Calculated properties

hybrid DFT (HSE06) gives missing O atom with 2 H atoms added, near the boundary of amorphous HfO2 on amorphous InGaZn4O7 (z = 0.9 Å into amorphous InGaZn4O7, with z = 0 at interface 2) (remark: one site in one model; a nearby site is lower; a lower state of another sort isn't counted; a lower structure may be missing; the passivant doesn't stay bonded at the defect; binding against interstitial H probably comes from the glass's unlike sites, not an attraction; not checked against measurements) a binding energy (positive if bound) relative to 2 separate atoms of interstitial H 5.8 Å into the amorphous InGaZn4O7, Fermi level at mid-gap of amorphous InGaZn4O7 of 0.83 eV.